Simulation summary

[r2SCAN + transition-state theory with a kT/h prefactor] regular Si-O bond near the interface of SiO₂-covered Si₀.₇₅Ge₀.₂₅(001) strained to the Si lattice constant, 0.8 Å into the amorphous SiO2 from interface 1, total charge 0, reaction: Si-O + HF → Si-F + H-O (remark: one path at one site in one model; not checked against measurements): log10 of the forward rate constant (s⁻¹) from the ZPE-corrected barrier at 125 °C = -7.9, log10 of the forward rate constant (s⁻¹) from the ZPE-corrected barrier at 400 °C = 0.8, common logarithm of the zero-point-corrected back-reaction rate in s⁻¹ at 125 °C = 9.1, common logarithm of the zero-point-corrected back-reaction rate in s⁻¹ at 400 °C = 10.9